DFT results

hexagonal tantalum nitride [P6$_3$mc, hexagonal] by r2SCAN meta-GGA → lowest optical phonon at the zone centre (negative if imaginary) 86.42 cm⁻¹
orthorhombic Si4 Ti3 V1 [Pmmm, orthorhombic] by PET-OMAD-S (machine-learned potential) (remark: without LO-TO splitting) → top optical phonon 407 cm⁻¹
tetragonal F2 Hf1 N2 Zr1 [P$\bar{4}$m2, tetragonal], ε_[110] = +1%, uniaxial by PET-MAD-S 1.6 (machine-learned potential) → energy relative to the unstrained cell 1.451 meV/atom, uniaxial stress, positive in tension 4.051 GPa
Tl2CdGeTe4 [I-42m], +2% uniaxial strain along [001], other dimensions held by DFT (PBE) → lowest optical phonon at the zone centre (negative if imaginary) 18.44 cm⁻¹